Within HSE06 ΔSCF on r2SCAN geometries, a Zn atom (with a share of the trapped electrons; neighbours O at 1.90, 2.05 and 2.19 Å; nearest metal Zn at 2.41 Å; 4.21 Å from the defect) at interstitial H (charge -1; as a hydroxyl; nearest metals Zn at 2.6 Å, Zn at 2.6 Å, Zn at 2.6 Å, Ga at 2.6 Å and Zn at 2.8 Å) in amorphous In-Ga-Zn oxide (In:Ga:Zn = 1:3:6) (remark: not checked against measurements; a learned potential made the glass; it may ionize in a larger cell; metals trap two of the electrons, and in HSE06 such forms are almost never as stable as charge +1; includes a lasting rearrangement of the glass; without the cell's charged background, about 0.2 eV higher per unit of positive charge) is found to have a Zn 2p core-level binding energy shift relative to the Zn average in the defect-free film of -0.38 eV.